Q: What does PW91 give for GeSi3O8 [P-4] (under biaxial strain of +1.5% in the (001) plane)?
A: The theoretical band-gap energy is 5.02 eV.

Task: estimate the DFT (LDA) result for Al2Cu3AgTi2 [Pm].
Answer: theoretical band-gap energy 0.00 eV

Task: estimate the DFT (LDA) result for GaScN2 [P4/mmm] (under uniaxial strain of -2.4% in the [100] direction).
Answer: theoretical band-gap energy 0.00 eV

Q: What does HSE03 give for InH2F [P4/mmm]?
A: The theoretical band-gap energy is 0.00 eV.

Q: What does r2SCAN+rVV10 give for Ni4PtCo5 [P3m1]?
A: The theoretical band-gap energy is 0.00 eV.

Q: What does GW (G₀W₀@PBE) give for ZnCdSeTe [P3m1]?
A: The theoretical band-gap energy is 1.31 eV.

Task: estimate the HSE06@PBE result for Sn3SiO8 [P2/m] (under 20 GPa pressure).
Answer: theoretical band-gap energy 4.38 eV

Task: estimate the DFT-HSE06 result for SnZrGe2O8 [Cmmm].
Answer: theoretical band-gap energy 3.62 eV